Computed values

Si diffusion along the Σ19 (116)[1-10] symmetric tilt grain boundary in bcc Mo by RPBE (remark: the same calculation in r2SCAN missed its lab check) => E_seg relative to the most stable bulk Mo site (negative = bound) -1.49 eV